* c-Si, substitutional C impurity complexed with a substitutional Pt impurity (C_Si–Pt_Si), charge -1, spin 1/2, about Cs symmetry, nucleus: Si with 4 Si at 2.35 to 2.37 Å, 3.8 Å from the atom with the most spin, mean of 2 alike: DD-PBE0 on HSE06 geometries net spin within the atom's Voronoi cell 0.037 electrons